| Compound | System | Theory | Remark | log10 of the reverse rate coefficient in s⁻¹ per surface site at 300 °C, for unit coverages of the reacting species |
|---|---|---|---|---|
| Cl transfer to the surface (SiHCl3* → SiHCl2* + Cl*) on the Si-terminated TaSi2(10-12) slab with a preadsorbed I layer of 6.5 atoms nm⁻² | supercell area of 1.53 nm² | harmonic transition-state theory on optB88-vdW//rev-vdW-DF2 | the same calculation in rev-vdW-DF2 missed its lab check on clean surfaces' barriers; the surface itself rearranges; the layer rearranges into a higher form than its reference, and a lower one may exist; an adsorbed state may be short-lived; the search may have missed a lower arrangement of the layer | -1.8 |
| the reaction AlH(CH3)2* → AlH(CH3)* + CH3* on Al-terminated Al3Ti(110) precovered with 10.0 Cl per nm² | 1.4 nm² cell | harmonic transition-state theory on r²SCAN+rVV10//rev-vdW-DF2 | the same calculation in rev-vdW-DF2 missed its lab check on clean surfaces' barriers; the surface itself rearranges; the layer rearranges into a lower form than its reference; an adsorbed state may be short-lived; the layer has a lower arrangement that the search missed; may include a further rebuilding of the surface; only an estimate, as no saddle converged | 11.6 |
| the reaction Ru(C6H6)(chd)* → Ru(cyclo[CCHCHCHCHCH])(chd)* + H* on Ru(0001) precovered with 2.5 CN per nm² | 1.59 nm² cell, chd: 1,3-cyclohexadiene | harmonic transition-state theory on RPBE//rev-vdW-DF2 | an adsorbate's ring lies on the surface, and has nearly left its metal | -7.9 |
| surface reaction CH3CH2I(ads) → C2H5(ads) + I(ads) on Cp-covered Rh(111) (1.9 Cp nm⁻²) | supercell area of 1.57 nm² | harmonic transition-state theory on RPBE//rev-vdW-DF2 | - | -2.7 |
| CH3CH(CH3)NC(CH3)N* → CH3CH(CH3)NCCH3* + N* on Al/Cu-terminated θ-CuAl2(101) | - | harmonic transition-state theory on r²SCAN+rVV10//rev-vdW-DF2 | the same calculation in rev-vdW-DF2 missed its lab check on barriers; the surface itself rearranges; a lower minimum than the products' lies just after the saddle | 2.0 |
| HCO(ads) → CH(ads) + O(ads) on Mo3Si(110) (Si termination, Si precoverage 17.7 nm⁻²) | supercell area of 1.35 nm² | harmonic transition-state theory on r²SCAN+rVV10//rev-vdW-DF2 | the same calculation in rev-vdW-DF2 missed its lab check on clean surfaces' barriers; the surface itself rearranges; an adsorbed state may be short-lived; the search may have missed a lower arrangement of the layer | -9.1 |
| reaction Sc(N(CH3)2)2* + H* → Sc(N(CH3)2)* + HN(CH3)2* on Sc/Si-terminated ScSi(010) (axes c < a < b) | - | harmonic transition-state theory on r²SCAN+rVV10//rev-vdW-DF2 | the same calculation in rev-vdW-DF2 missed its lab check on barriers; the saddle is only one stage's, and another may be higher; DFT didn't follow the whole path | 11.8 |